AgCo6P4 [P-6m2]
functional: r2SCAN meta-GGA
net magnetic moment: 0.0 μB/atom

Ta3Si [I-4]
functional: r2SCAN meta-GGA
electrons per atom (filled shells, Ta 5d): 4.0
band centre from the Fermi level (filled shells, Ta 5d): -2.27 eV
electrons per atom (filled shells, Si 3p): 3.0
band centre from the Fermi level (filled shells, Si 3p): -3.86 eV

NaLiScCl5 [C2/c]
functional: r2SCAN+rVV10
nearest neighbours (Li–Cl): 2.30 Å
nearest neighbours (Sc–Cl): 2.47 Å
nearest neighbours (Na–Cl): 2.70 Å

Cu4La3As4O2 [I4/mmm]
functional: r2SCAN meta-GGA
remark: metallic, and in good metals electrons carry most of the heat
bulk over shear modulus: 2.10
longitudinal sound speed: 4.53 km/s
transverse sound speed: 2.44 km/s
mean sound speed: 2.73 km/s
Debye temperature: 309 K
minimum lattice thermal conductivity: 0.76 W/(m K)

InRuLa2C [P4/mmm]
functional: r2SCAN meta-GGA
field gradient Vzz (La): -23.2 ×10²¹ V/m²
field gradient's asymmetry (La): 0.46
quadrupole coupling size (La): 115 MHz
highest NQR line (La): 24.2 MHz
field gradient Vzz (Ru): -25.3 ×10²¹ V/m²
field gradient's asymmetry (Ru): 0.00

C7H4Ag2O6S [P-1]
functional: r2SCAN+rVV10 shifted to the HSE06 gap
onset of direct absorption at 1 per μm: 4.24 eV
computed onset above band gap: 0.13 eV
onset of direct absorption at 10 per μm: 4.56 eV
direct absorption at 589 nm: 0.00 per μm
efficiency of an ideal solar cell 0.5 μm thick by direct absorption: 0.0 %

VCu3Te2Se2 [Cmm2]
functional: r2SCAN meta-GGA
distance to the next valence band: 0.02 eV

Nb2ScYGe2 [P4mm]
functional: r2SCAN meta-GGA
mean interband ε2 from 800 to 2500 nm: 19

Al4Au3AgSr2 [P-4m2]
functional: r2SCAN meta-GGA
mean Bader basin volume (Sr): 18.8 Å³
mean Bader basin volume (Ag): 25.8 Å³
mean Bader basin volume (Au): 35.3 Å³
mean Bader basin volume (Al): 10.9 Å³

Ni8ZnGe2 [Immm]
functional: r2SCAN meta-GGA
unscreened plasma energy of free electrons: 3.60 eV
least unscreened plasma energy over polarisations: 3.06 eV
lowest plasmon: 16.74 eV
plasmonic quality −ε1/ε2 at 633 nm: 0.63
sunlight absorbed by an opaque piece: 35 %
daylight through a 10 nm film: 29 %

Th2PON [P3m1]
functional: HSE06 hybrid DFT
computed band gap: 2.0 eV

NiCoVS4 [Imma]
functional: r2SCAN meta-GGA
site moments (Ni): -0.34 μB
site moments (Co): 0.56 μB
site moments (V): 1.34 μB

Pd3Ag13 [Amm2]
functional: r2SCAN meta-GGA
electrons per atom (filled shells, Pd 4d): 9.6
band centre from the Fermi level (filled shells, Pd 4d): -2.10 eV
electrons per atom (filled shells, Ag 4d): 9.9
band centre from the Fermi level (filled shells, Ag 4d): -4.62 eV

Al2Ni3Ba [P6/mmm]
functional: r2SCAN meta-GGA
volume: 17 Å³/atom

FeNa3KH6 [R-3m]
functional: r2SCAN shifted to the HSE06 gap
onset of direct absorption at 1 per μm: 3.17 eV
computed onset above band gap: 0.47 eV
onset of direct absorption at 10 per μm: 5.30 eV
direct absorption at 589 nm: 0.00 per μm
efficiency of an ideal solar cell 0.5 μm thick by direct absorption: 2.9 %

PuSe2O6 [P21/c]
functional: r2SCAN meta-GGA
effective density of valence states at 300 K: 5.3e+20 per cm³
distance to the next valence band of its spin: 0.00 eV
distance to the valence top of the other spin: 0.43 eV